hybrid DFT (HSE06) predicts that the (V<sub>Si</sub>–C<sub>Si</sub>) defect complex in Si-I (lowest-energy configuration for each charge state) (remark: the spin is unsure; it may have changed its form; a charge isn't stable at this strain) has a charge transition level ε(+1/0) relative to the VBM at -2% biaxial strain in the (001) plane, most favorable defect orientation of -0.016 eV.